First-principles data

Crystal; Symmetry; System; Theory; Remark; Result
NiSi2; Fm-3m; randomly placed B atoms on Si sites, 5.8 per 100 lattice sites, or 9% of the Si sites; PBEsol; -; N(EF) 0.28 states/(eV atom)
tetragonal ditungsten nitride; I4_1/amd, No. 141; randomly located nitrogen vacancy defects (V_N), 19% of N sites, equivalent to 6.2 per 100 total lattice sites; r2SCAN on PBEsol geometries; -; N(EF) 0.45 states/(eV atom)
hexagonal ruthenium; P6_3/mmc, No. 194; free-standing (0001) nanofilm (thickness 0.64 nm), 3 atomic layers thick, top surface covered by an ordered chlorine overlayer at 7.9 atoms nm⁻²; PBEsol on rescaled r2SCAN geometries; -; DOS at EF per conductor atom 0.820 states/(eV atom)
tetragonal molybdenum disilicide; I4/mmm, No. 139; free-standing (110) nanofilm (thickness 1.13 nm), 5 atomic layers thick, top surface covered by an ordered fluorine overlayer at 5.6 atoms nm⁻²; r2SCAN; -; DOS at EF per conductor atom 0.242 states/(eV atom)
orthorhombic titanium disilicide; Fddd, No. 70; silicon atoms randomly occupying titanium lattice sites, 19% of Ti sites, equivalent to 6.2 per 100 total lattice sites; PBEsol; many defects may have changed form on relaxing; N(EF) 0.40 states/(eV atom)
cubic cobalt aluminide; Pm-3m, No. 221; free-standing (110) nanofilm (thickness 0.8 nm), 4 atomic layers thick, top surface covered by an ordered fluorine overlayer at 8.9 atoms nm⁻²; PBEsol; -; DOS at EF per conductor atom 0.757 states/(eV atom)
tetragonal copper dialuminide; I4/mcm, No. 140; free-standing [001] nanowire (d = 1.72 nm), 78 atoms per unit cell, composition Al52Cu26; r2SCAN; -; N(EF) 0.407 states/(eV atom)
cubic copper; Fm-3m, No. 225; free-standing (111) nanofilm (thickness 3.92 nm), thickness of 19 atomic planes; r2SCAN; -; N(EF) 0.288 states/(eV atom)
Al; Fm-3m; randomly placed interstitial H atoms, 5.8 per 100 lattice sites; LDA on PBEsol geometries; -; N(EF) 0.39 states/(eV atom)
RuAl; Pm-3m; free-standing 1.84 nm diameter [100] nanowire, 60 atoms per repeat, as Al30Ru30; PBEsol on rescaled r2SCAN geometries; functionals differ widely on its moments; N(EF) 0.853 states/(eV atom)
Rh; Fm-3m; randomly placed P atoms on Rh sites, 2.9 per 100 lattice sites; PBEsol; -; N(EF) 1.2 states/(eV atom)
W; Im-3m; free-standing 3.02 nm thick (111) film, 33 atomic layers; PBEsol + non-self-consistent spin-orbit coupling on rescaled r2SCAN geometries; -; N(EF) 0.436 states/(eV atom)
hexagonal cobalt; P6_3/mmc, No. 194; free-standing (0001) nanofilm (thickness 2.97 nm), thickness of 15 atomic planes; PBEsol; -; N(EF) 0.863 states/(eV atom)
Mo3Si; Pm-3n; randomly placed Si vacancies, 3.1 per 100 lattice sites, or 12% of the Si sites; r2SCAN on PBEsol geometries; -; N(EF) 0.47 states/(eV atom)
cubic titanium carbide; Fm-3m, No. 225; randomly located carbon vacancy defects (V_C), 12% of C sites, equivalent to 5.8 per 100 total lattice sites; PBEsol; -; N(EF) 0.25 states/(eV atom)
cubic iridium; Fm-3m, No. 225; free-standing (111) nanofilm (thickness 1.11 nm), 5 atomic layers thick, top surface covered by an ordered chlorine overlayer at 7.8 atoms nm⁻²; RPBE on rescaled r2SCAN geometries; -; DOS at EF per conductor atom 1.22 states/(eV atom)